Calculated properties

compound  case  functional  remark  insertion energy of the intact molecule from the gas phase to a site beside the bond in the empty glass [eV]
a-SiO2 (normal density, bond-switching model)  reaction Si-O + H2O → Si-OH + H-O of one molecule with one Si-O bond, at one 1.62 Å bond picked as typical, with the attacked Si bonded to 4 O, and the leaving O to 2 Si at an angle of 157° to the bond  PBE0-D3(BJ) on r2SCAN+rVV10 geometries  not checked against measurements; the glass is a bond-switching model  -0.30